Computed values

Crystal, Symmetry, Method, Average Rb-site bond length (12 nearest neighbors) [angstrom]
RbHSO4, P21/c, GGA-PBEsol, 3.150